Calculations on AgCuVO4 (Pnma) with r²SCAN+U yield a formation enthalpy of -1.47 eV atom⁻¹.
With r²SCAN, we obtain for orthorhombic YIn$_2$SbO$_7$ (Imma) a formation enthalpy of -2.24 eV atom⁻¹.